* monoclinic Zn2HgSeTe2 in Cm: r2SCAN+rVV10 (remark: doubtful: it includes the strain energy of another functional's geometry) E_f -0.5 eV/atom
* monoclinic Sn4CdPbS2Te4 in Cm: optB86b-vdW theoretical bandgap 0.2 eV
* tetragonal Co2PtPdSi2 in P4mm: HSE06 minimum optical phonon frequency ω_min at the Γ point (imaginary modes negative) 107.5 cm-1
* tetragonal CaAlIn5 in P4/mmm: PET-MAD-S 1.6 (machine-learned potential) E_f -0.2 eV/atom
* tetragonal aluminum arsenate in I41/amd: vdW-DF-cx E_f -1.9 eV/atom [experimental value: AlAsO4 (P3121): formation enthalpy = -1431.1 kJ/mol (298.15 K)]
* monoclinic MnPt5 in P2/m: vdW-DF-cx magnetic moment 0.8 μB/atom
* CaInGaTe2S2 in P1: PET-MAD-S 1.6 (machine-learned potential) E_f -1.0 eV/atom
* tetragonal K2CdCl2Br2 in I4/mmm, on the lattice of Rb2CdCl2Br2: PBEsol minimum optical phonon frequency ω_min at the Γ point (imaginary modes negative) 26.79 cm-1, mean clamped-ion dielectric constant 3.017, directionally averaged long-wavelength refractive index 1.737, Δn (n_e − n_o) 0.001
* MoAl in Cmmm: PET-OMAD-S (machine-learned potential) E_f -0.1 eV/atom
* trigonal Mg6Pd2Zn in P-3m1: HSE06 atomic volume 18 Å³ per atom
* rhombohedral NaLiAl2O4 in R-3m, 1 + 1 superlattice: HSE06 theoretical bandgap 7.4 eV
* trigonal NaCaYF6 in P3: WC E_f -3.8 eV/atom